{"compound": "clean TiN(100) versus NH2/NH-terminated amorphous Si3N4 (4.3 and 4.3 nm⁻², respectively)", "system": "initial uptake of tricarbonyl(trimethylenemethane)ruthenium after the inhibitor HCOOH (100 Pa; a full layer wherever it stays), p_precursor = 10 Pa", "method": "transition-state theory on optB88-vdW//r2SCAN+rVV10 (no better than guessing on published processes)", "remark": "r2SCAN+rVV10 missed its lab check on sticking probabilities; first steps on ideal surfaces, not a film's selectivity; one patch of a glass that a learned potential made; the limits are for a further step that takes 1 s or no time; the slab has a lower form; this approach missed its lab check on selectivity; uptake on Si3N4 is rough; uptake on TiN(100) is rough", "lower limit of log10 of the uptake rate on TiN(100) over that on Si3N4 (150 °C)": -12.5, "lower limit of log10 of the uptake rate on TiN(100) over that on Si3N4 (250 °C)": -10.1, "lower limit of log10 of the uptake rate on TiN(100) over that on Si3N4 (350 °C)": -8.5, "upper limit of log10 of the uptake rate on TiN(100) over that on Si3N4 (150 °C)": -4.1, "upper limit of log10 of the uptake rate on TiN(100) over that on Si3N4 (250 °C)": -1.9, "upper limit of log10 of the uptake rate on TiN(100) over that on Si3N4 (350 °C)": -1.5}